Computed values

- TiN (Fm-3m), cleavage through a sheet of interstitial H in the (100) plane, 2.79 H per nm² or 1 per 4 primitive cells of the plane, neutral cell, cut between atomic planes 2.12 Å apart, with Ti and N outermost on both sides: r2SCAN+rVV10 on r2SCAN geometries (remark: not checked against measurements) change in relaxed work of separation per H atom (bulk-to-surface segregation energy, negative if embrittling) -2.22 eV, relaxed (W_sep − W_sep,pure)/W_sep,pure -27.8 %, relaxed W_sep (total for the two surfaces) 2.58 J m⁻²
- aq. HO2⁻ oxidation of Si(OH)F2-GeH3 (Si-Ge bond, cluster model for SiGe), 3 additional explicit water molecules, 1 M etchant, stepwise oxidation: ωB97M-V/SMD//B3LYP-D4 (remark: this method missed its lab check) relative electronic energy of the pre-reactive complex (separated reactants set to zero) -90.7 kJ/mol, electronic energy of INT (adduct) relative to infinitely separated reactants -109.2 kJ/mol, SCF energy of TS2 relative to the separated reactants, Ge-O bond making, Si-Ge and O-O bond rupture with H transfer -74.3 kJ/mol, ΔE_el(separated reactants → product complex) -587.6 kJ/mol
- HfO2 (Pca21), Sc on Hf's site next to Ti on Hf's site, charge 0, spin 1/2, about C1 symmetry, nucleus: Hf with 7 O at 2.02 to 2.30 Å, 2.3 Å from the atom with the most spin: DD-PBE0 on HSE06 geometries (remark: hardly checked against measurements for such a metal; a lower, rearranged state exists; the electron may be partly the host's own; the isotropic part lacks core polarization) ¹⁷⁷Hf Fermi contact hyperfine interaction -12.9 MHz, ¹⁷⁷Hf dipolar HFC A_dip (A∥ = A_iso + 2A_dip) -0.53 MHz
- ZrHfO4 (No. 7), complex of a substitutional carbon impurity at the oxygen site and a substitutional fluorine impurity at the oxygen site, polar orthorhombic phase, Hf and Zr in alternate (001) planes, charge 0, spin 1/2, on the O site with 1 Hf and 2 Zr at a mean 2.11 Å and the O site with 2 Hf and 2 Zr at a mean 2.19 Å, about C1 symmetry, nucleus: O with 2 Zr at 2.13 to 2.25 Å and 2 Hf at 2.15 to 2.25 Å, 2.55 Å from the atom with the most spin: HSE06 (remark: this charge is never the stable one) ¹⁷O A_iso -29.5 MHz, ¹⁷O anisotropic HFCC A_aniso (A∥ = A_iso + 2A_aniso) -9.09 MHz, ¹⁷O quadrupole coupling constant -1.18 MHz, nuclear quadrupole coupling asymmetry η 0.79, net spin within the atom's Voronoi cell 0.059 electrons, PAW-sphere s spin population of the atom 0.004 electrons
- amorphous In-Ga-Zn oxide (In:Ga:Zn = 3:1:1), Zn atom (bonded to 4 O; 3.46 Å from the defect) at an O vacancy holding one H (charge -1; as H on metal; the missing O was bonded to 2 In and 1 Ga; nearest metals In at 2.0 Å, Ga at 2.2 Å, In at 2.3 Å, In at 3.4 Å and Ga at 3.6 Å): r²SCAN (remark: such values missed their lab check; a learned potential made the glass; metals trap two of the electrons, and in HSE06 such forms are almost never as stable as charge +1) ⁶⁷Zn quadrupole coupling constant (C_Q) 38.9 MHz, asymmetry parameter of the nuclear quadrupole interaction 0.32
- substitutionally Ce-doped MgZnO2 (Pmc21, 12.5% of Zn sites, 2.6×10²¹ cm⁻³), long-range-ordered alloy, regularly spaced neutral dopants, constrained to the pristine r2SCAN cell, no SO coupling: LAK on r2SCAN geometries (remark: not checked against measurements) Fermi energy above the conduction band edge for jellium doping of the pure host to the same electron density 1.561 eV
- the reaction Ru(tmm)(CO)3* → Ru(tmm)(CO)2* + CO* on Al-terminated RuAl(100) precovered with 5.0 C2H5 per nm², 1.61 nm² cell, tmm: trimethylenemethane: rev-vdW-DF2 (remark: this method missed its lab check on clean surfaces' barriers; DFT didn't follow the whole path; it binds differently on the clean surface) coverage-induced shift of the transition-state energy from its clean-surface value, both relative to the gas phase 2.89 eV
- cubic MgO (No. 225), substitutional lead impurity at the magnesium site, M_tot = 0 μ_B at q = +2, M_tot = 1 μ_B at q = +1: DD-r2SCAN double donor level (1+/2+) above E_v 4.11 eV, double donor level (1+/2+) below E_c 4.51 eV
- gas-phase dissociative electron attachment e⁻ + InMe(NEt2) → In(NEt2)⁻ + CH3: CCSD(T)//ωB97X-D3(BJ) (remark: not checked against measurements) minimum energy thermochemically required for the reaction at 0 K 0.62 eV
- cubic Y2O3, complex of a substitutional nitrogen impurity at the oxygen site and a hydrogen interstitial defect, charge +1, spin 1/2, about C1 symmetry, nucleus: Y with 5 O at 2.19 to 2.29 Å, 1 H at 2.43 Å and 1 N at 2.44 Å, 2.44 Å from the atom with the most spin: PBEsol on HSE06 geometries (remark: this charge is never the stable one; the isotropic part lacks core polarization) A_iso(⁸⁹Y) -8.72 MHz, ⁸⁹Y dipolar hyperfine coupling constant T (A∥ = A_iso + 2T) -7.30 MHz
- 4H-SiC (No. 186), substitutional molybdenum impurity at the silicon site, 4H polytype, charge +1, spin 1/2, on the quasi-cubic site of Si, about Cs symmetry, nucleus: C with 3 Si at 1.88 to 1.91 Å and 1 Mo at 1.98 Å, 1.98 Å from the atom with the most spin, mean of 2 alike: DD-PBE0 on HSE06 geometries isotropic HFCC for ¹³C -12.5 MHz, ¹³C anisotropic hyperfine parameter b (A∥ = a + 2b) 2.04 MHz, net spin within the atom's Voronoi cell 0.019 electrons
- Mo(110) with no preadsorbed species, band of the antisymmetric C-H stretch of CH3 bonded to three Mo (one mode per cell) at the reacting site before the step Me* → CH2* + H* (earlier: Me is adsorbed alone), cell area 1.1 nm²: rev-vdW-DF2 (remark: such values missed their lab check in r2SCAN+rVV10) harmonic frequency 2682 cm⁻¹
- GaMe3 adsorbed on α-cristobalite SiO2(101) with 4.9 Cl per nm², coverage 0.61 per nm², intact: r2SCAN+rVV10 (remark: not checked against measurements; at best metastable, as a reacted form is lower in r2SCAN+rVV10) E_ad (negative values indicate attraction to the surface) -0.39 eV
- ligand-exchange pathway from TaH2I3 + SiH4 to TaH3I2 + SiH3I in the gas phase: r2SCAN-D4//ωB97X-D3(BJ) (remark: not checked against measurements) ΔH_r(T = 298 K) 85.8 kJ/mol
- GaN(10-10) terminated by one NH2 per top Ga and one H per top N, loaded with 6.1 HCl/nm², 0.99 nm² surface cell: r2SCAN+rVV10 mean Bader charge (added Cl held by hydrogen bonds alone) -0.76 e
- gaseous Mo(OH), name: hydroxomolybdenum: G0W0@ωB97X-D3(BJ)//ωB97X-D3(BJ) (remark: not checked against measurements) vertical ionization energy from occupied level 1 (counted from the HOMO, degenerate levels as one) 7.6 eV, vertical ionization energy from occupied level 2 (counted from the HOMO, degenerate levels as one) 7.7 eV, vertical ionization energy from occupied level 3 (counted from the HOMO, degenerate levels as one) 8.3 eV, vertical ionization energy from occupied level 4 (counted from the HOMO, degenerate levels as one) 8.7 eV, vertical ionization energy from occupied level 5 (counted from the HOMO, degenerate levels as one) 10.9 eV, vertical ionization energy from occupied level 6 (counted from the HOMO, degenerate levels as one) 11.4 eV